Computed values

AgPtAuO2 (Cmc21) by r2SCAN => density 13.04 g/cm³, energy above competing phases 44 meV/atom, cohesive energy 3.90 eV/atom, states at Fermi level 0.17 per eV per atom
B3C2N3 (R-3c) by r2SCAN+rVV10 => density 2.28 g/cm³, energy above competing phases 73 meV/atom, cohesive energy 7.06 eV/atom
Mn2FeSe3 (P4/nmm) by r2SCAN => density 5.51 g/cm³, energy above competing phases 61 meV/atom, cohesive energy 3.82 eV/atom, states at Fermi level 0.14 per eV per atom
MgSi2B12 (Cmc2_1) by r2SCAN => density 2.47 g/cm³, energy above competing phases 24 meV/atom, cohesive energy 5.80 eV/atom
GaTi3O6 (Cmmm) by r2SCAN+U => density 4.09 g/cm³, energy above competing phases 53 meV/atom, states at Fermi level 0.10 per eV per atom
Nb3Mn3ZnGeSi (P-6) by r2SCAN => density 7.39 g/cm³, energy above competing phases 42 meV/atom, cohesive energy 4.71 eV/atom, states at Fermi level 0.36 per eV per atom
LuCu3CrTc3O12 (R-3) by r2SCAN+U => density 7.24 g/cm³, energy above competing phases 42 meV/atom
Cs2NiO3 (Cmce) by r2SCAN => density 4.76 g/cm³, energy above competing phases 55 meV/atom, cohesive energy 3.64 eV/atom
Ta2CuB2 (C2/m) by r2SCAN => density 13.18 g/cm³, energy above competing phases 34 meV/atom, cohesive energy 7.11 eV/atom, states at Fermi level 0.22 per eV per atom
Ta3AgSi (P4/mbm) by r2SCAN => density 12.92 g/cm³, energy above competing phases 331 meV/atom, cohesive energy 6.34 eV/atom, states at Fermi level 0.52 per eV per atom
Bi5Au2S3 (Cmmm), NM calculation by r2SCAN+rVV10 => density 9.94 g/cm³, cohesive energy 3.15 eV/atom, states at Fermi level 0.272 per eV per atom
Ti5O8 (R3) by r2SCAN+U => density 4.19 g/cm³, energy above competing phases 28 meV/atom
CuAgBi (P1) by r2SCAN+rVV10 => density 9.92 g/cm³, energy above competing phases 37 meV/atom, cohesive energy 3.25 eV/atom, states at Fermi level 0.26 per eV per atom
Sc3Ge2 (P4/mbm) by r2SCAN => density 4.65 g/cm³, energy above competing phases 84 meV/atom, cohesive energy 4.81 eV/atom, states at Fermi level 0.86 per eV per atom
BaCo2SnN2 (Cmmm) by r2SCAN => density 5.55 g/cm³, energy above competing phases 289 meV/atom, cohesive energy 4.11 eV/atom, states at Fermi level 0.14 per eV per atom
VWCu2 (P2_1/m) by r2SCAN => density 11.47 g/cm³, energy above competing phases 29 meV/atom, cohesive energy 5.12 eV/atom, states at Fermi level 0.53 per eV per atom